First-principles data

Within DFT-HSE06, SrSiV2O8 (P-3) is found to have a computed band gap of 4.63 eV. Within DFT-HSE06, Pb substituting for W in WP2 (Cmc21) (1 in 12) is found to have a density of states within about 0.4 eV of the Fermi energy of 0.197 states/eV per atom. Within DFT-r2SCAN, a (110) surface slab of Sc2NiAl (about 9 Å thick) is found to have a computed band gap of 0.00 eV. Within DFT-r2SCAN, magnesium tungstate (I41/a) (remark: doubtful) is found to have a hole effective mass m_h* harmonically averaged over directions of 1.870 m_e. Within DFT-PBEsol, Hf2Zr2C3 (P-1) (remark: doubtful: it relaxed to a cell whose proportions differ from the given one's by over 8%) is found to have a formation energy of -0.89 eV/atom. MgSnSb (P1) was studied in DFT-HSE06, where its computed E_gap (HOMO-LUMO) equals 0.000 eV. The (101) facet of BaGd2PdO5 (P4/mbm) (6.5 Å film) was studied in SevenNet-0+D3(BJ) (machine-learned potential), where its surface energy per unit area equals 1.33 J/m2. Hf3ZrMn2 (P4/mmm) was studied in DFT-PBEsol, where its density of states within about 0.4 eV of the Fermi energy equals 1.356 states/eV per atom. SrCuCo2F8 (Cmmm) was studied in DFT-PBEsol, where its incompressibility equals 82 GPa. The (010) facet of Nb3AsP2 (Fdd2) (14.3 Å film) was studied in BEEF-vdW (remark: doubtful: the gap is so narrow that the bands may be crossed or inverted), where its computed band gap equals 0.02 eV. Zn4SSeTe2 (I-42m) was studied in TASK, where its m_e* equals 0.20 m_e. Within DFT-HSE06, the (001) facet of Pd6CuAl2 (Fmmm) (12.1 Å film) is found to have a work function Φ of 4.68 eV. Within HSEsol, the (010) surface of V5Ir (Cmmm) (12.5 Å film) is found to have a work function Φ of 4.92 eV. Within r²SCAN+SOC, the (110) facet of Ta8Ru (I4/mmm) (13.8 Å film) is found to have a work function Φ of 4.88 eV. The (100) facet of ordered Si0.5Ge0.25Sn0.25 (Ama2) (6.0 Å film, hydrogen-capped) was studied in DFT-HSE06, where its electron affinity (EA) equals 3.18 eV. Ru2CoNiGe4 (Cm) was studied in PET-OMat-S (machine-learned potential), where its formation energy equals -0.20 eV/atom.